DFT results

* Si(001)-2×1 with H termination, reaction SiH3CH3(g) + H* → SiH2CH3* + H2(g) (exchange with a surface group; the two bonds swap partners) at a surface Ge atom next to Ge, simulation box cross-sectional area: 2.36 nm2: transition-state theory on HSE06-D3(BJ)//r2SCAN+rVV10 with a ωB97M-V cluster correction (remark: not checked against measurements) log10(r/s⁻¹) per free site from the gas at 1 Torr and 400 °C -12.0, log10(r/s⁻¹) per free site from the gas at 1 Torr and 600 °C -8.4, log10(r/s⁻¹) per free site from the gas at 1 Torr and 800 °C -6.1, log10(r/s⁻¹) per free site from the gas at 1 Torr and 1000 °C -4.5, lg(k/s⁻¹) for passage over the barrier from the adsorbed state at 400 °C -4.0, lg(k/s⁻¹) for passage over the barrier from the adsorbed state at 600 °C -0.1
* amorphous form of InGaZnO4, O atom (bonded to 1 In and 2 Zn; 2.67 Å from the defect) at an O vacancy (charge +2; the missing O was bonded to 1 In, 1 Ga and 1 Zn; nearest metals Ga at 2.1 Å, Zn at 2.1 Å, In at 2.5 Å, Ga at 3.0 Å and Zn at 3.4 Å): LAK on r2SCAN geometries (remark: such values missed their lab check; a learned potential made the glass) NQCC C_Q for ¹⁷O 4.64 MHz
* amorphous SiO2 with an OH coverage of 4.1 nm⁻², etch step (*O)SiF3 + HF(g) → *OH + SiF4(g) (HF breaking the last Si-O back bond, with a neighbouring group of the surface as the proton's relay; once the site has reacted with 1 HF), one Si at the site coordinated before the step to F at 1.56, 1.57 and 1.57 Å and O at 1.59 Å, 1.45 nm² simulation cell: r2SCAN+rVV10 (remark: this method missed its lab check on barriers; a higher saddle may lie on the way; a lower path may exist; one patch of a glass that a learned potential made; one site of one small amorphous model; the saddle covers only a later part of the step; the surface is metastable, as it has a lower form) ΔE‡ relative to the adsorbed state 2.30 eV, transition-state energy relative to the separated reactants 1.53 eV
* gas-phase dissociation InMe(OH2) → In(OH2) + CH3: ωB97M-V//ωB97X-D3(BJ) (remark: not checked against measurements) bond dissociation energy at 0 K 2.34 eV
* gas-phase reaction Ti(iBu)(NMe2)3 → TiH(NMe2)3 + Me2C=CH2: transition-state theory on PBE0-D3(BJ) (remark: not checked against measurements) lg(k∞/s⁻¹) at T = 200 °C -2.5, lg(k∞/s⁻¹) at T = 300 °C 0.2, lg(k∞/s⁻¹) at T = 400 °C 2.1
* the gas-phase protolysis Ir(EtCp)(chd) + HCOOH → Ir(HCOO)(chd) + EtCpH, EtCpH: 1-ethylcyclopentadiene, chd: 1,3-cyclohexadiene: ωB97M-V//ωB97X-D3(BJ) (remark: this method missed its lab check on activation energies) ΔH‡(298 K) relative to separated reactants on the singlet surface 144.8 kJ/mol
* gas-phase ligand-exchange reaction Zn(CH3)2 + BH3 → ZnH(CH3) + BH2CH3: CCSD(T)//ωB97X-D3(BJ) (remark: not checked against measurements) ΔrH(298 K) -17.9 kJ/mol
* gas-phase reaction AlMe2(NHiPr) → AlHMe2 + HN=CMe2: CCSD(T)//PBE0-D3(BJ) (remark: not checked against measurements; the saddle lies below the separated products) single-step enthalpy barrier at 298 K 140.3 kJ/mol